formula  symmetry  theory  result
FeIr  #221  DFT-r2SCAN  largest atomic moment 3.35 μB; magnetisation 0.00 T; size of the spin polarisation at Fermi level 0.0 %; lead of parallel spins over the best other order -137.8 meV per magnetic atom
U4NiSi3  #140  DFT-r2SCAN  energy of formation -0.38 eV/atom